Computed values

interstitial B at the coincidence interface of Si-terminated NiSi2(111) with O-terminated α-quartz SiO2(0001), one solute atom per 0.88 nm², matched at 7:4 surface cells, rotated by 19.1°, SiO2 strained by 2.4% and 2.4% / r²SCAN (remark: not checked against measurements; an idealized interface, with no sites tried inside the SiO2; the partner has distorted; may depend strongly on the coverage; the conductor would break within itself first; the bare oxygen-rich face may have a lower form) / free-surface segregation energy from an interstitial site in bulk NiSi2 (negative if bound) (solute on the NiSi2 fracture surface) -3.78 eV